First-principles data

With PBE0-D3(BJ)//ωB97X-D3(BJ), we obtain for the gas-phase dissociative ionization e⁻ + GeMe3(SiH3) → GeMe2(SiH3)⁺ + CH3 + 2 e⁻ (remark: not checked against measurements) an E_th (thermochemical, 0 K) of 9.71 eV. Calculations on the gas-phase dissociative ionization e⁻ + Ir(NMe2)3 → Ir(NMe2)2⁺ + NMe2 + 2 e⁻ with ωB97M-V//ωB97X-D3(BJ) (remark: not checked against measurements; a ground state's spin is unsure) yield an E_th (thermochemical, 0 K) of 10.02 eV. With PBE0-D3(BJ)//ωB97X-D3(BJ), we obtain for Br-atom loss on electron ionization of gaseous SbClBr (products: SbCl⁺ + Br + 2 e⁻) (remark: not checked against measurements) an E_th (thermochemical, 0 K) of 11.17 eV. Calculations on dissociative electron attachment to gas-phase HfF4(C2H4) yielding HfF3(C2H4)⁻ + F with PBE0-D3(BJ)//ωB97X-D3(BJ) (remark: not checked against measurements) yield an E_th (thermochemical, 0 K) of 4.05 eV. Calculations on the gas-phase ion-pair formation e⁻ + GeCl3I → GeCl3⁺ + I⁻ + e⁻ with PBE0-D3(BJ)//ωB97X-D3(BJ) (remark: not checked against measurements) yield an E_th (thermochemical, 0 K) of 8.08 eV. With r²SCAN-D4//ωB97X-D3(BJ), we obtain for the gas-phase dissociative electron attachment e⁻ + CF3CH2CH3 → CH3CH2CF2 + F⁻ (parent molecule: 1,1,1-trifluoropropane) (remark: not checked against measurements) an E_th (thermochemical, 0 K) of 2.01 eV. Calculations on dissociative electron attachment to gas-phase SnHI2 yielding SnHI⁻ + I with PBE0-D3(BJ)//ωB97X-D3(BJ) (remark: not checked against measurements) yield an E_th (thermochemical, 0 K) of -0.12 eV. Calculations on dissociative electron attachment to gas-phase GeO(OH) yielding Ge(OH)⁻ + O with r²SCAN-D4//ωB97X-D3(BJ) (remark: not checked against measurements) yield an E_th (thermochemical, 0 K) of 3.60 eV.